HfZrTiTe₆ (No. 146)
functional: PBE+D3(BJ)
V/N: 27.4 Å³ per atom

Ag₂InSn (No. 187)
functional: DFT (PBEsol)
remark: doubtful: it includes the strain energy of another functional's geometry
formation energy from the elements: 0.06 eV per atom

Ba₃CuVO₆ (No. 15)
functional: PBE+U
V/N: 15.8 Å³ per atom

GaAl₂As₂Bi (No. 156)
functional: PET-OMAD-S (machine-learned potential)
formation energy from the elements: -0.15 eV per atom